Computed values

formula & symmetry & system & functional & strain energy per atom [meV per atom] & uniaxial normal stress (compression negative) [GPa] \\
\hline
W$_2$MoC$_3$ & P$\bar{6}$m2 & +2% strain applied along the [11$\bar{2}$0] axis & PET-OMat-S (machine-learned potential) & 7.121 & 10.89 \\